DFT results

Crystal; Symmetry; System; Functional; Remark; Result
ferroelectric lithium metatantalate; -; Ce(Li); DD-RSH-CAM; -; "distance from the Ce atom to its nearest neighbour, O (charge +3) 2.13 Å; displacement of the Ce atom from the lattice site (charge +3) 0.43 Å; distance from the Ce atom to its nearest neighbour, O (charge +2) 2.24 Å; displacement of the Ce atom from the lattice site (charge +2) 0.49 Å; distance from the Ce atom to its nearest neighbour, O (charge +1) 2.24 Å; displacement of the Ce atom from the lattice site (charge +1) 0.54 Å"
tetragonal lead(II) titanate; -; Ce(Ti); HSE06; this charge state isn't settled; "distance from the Ce atom to its nearest neighbour, O (charge +2) 2.13 Å; displacement of the Ce atom from the lattice site (charge +2) 0.09 Å; distance from the Ce atom to its nearest neighbour, O (charge 0) 2.05 Å; displacement of the Ce atom from the lattice site (charge 0) 0.10 Å; distance from the Ce atom to its nearest neighbour, O (charge -1) 2.17 Å; displacement of the Ce atom from the lattice site (charge -1) 0.19 Å"
cubic SrTiO3; Pm-3m; Ce on Sr's site; r²SCAN; -; "distance from the Ce atom to its nearest neighbour, O (charge +2) 2.38 Å; displacement of the Ce atom from the lattice site (charge +2) 0.17 Å; distance from the Ce atom to its nearest neighbour, O (charge +1) 2.52 Å; displacement of the Ce atom from the lattice site (charge +1) 0.02 Å"
ZrSiO₄ (zirconium(IV) silicate); I4₁/amd; Ce(Si); DD-RSH-CAM; this charge state isn't settled; "distance from the Ce atom to its nearest neighbour, O (charge -4) 2.13 Å; displacement of the Ce atom from the lattice site (charge -4) 1.02 Å"